First-principles data

According to DFT (r2SCAN), the indium phosphide InP (F-43m) ([211] tensile deformation with full transverse and shear relaxation) has a d(In–P) of the most stretched bond at tensile strain ε = 0% of 2.558 Å, a d(In–P) of the most stretched bond at tensile strain ε = 1% of 2.566 Å, a d(In–P) of the most stretched bond at tensile strain ε = 2.5% of 2.581 Å, a d(In–P) of the most stretched bond at tensile strain ε = 5% of 2.609 Å, a d(In–P) of the most stretched bond at tensile strain ε = 7.5% of 2.642 Å and a d(In–P) of the most stretched bond at tensile strain ε = 10% of 2.681 Å.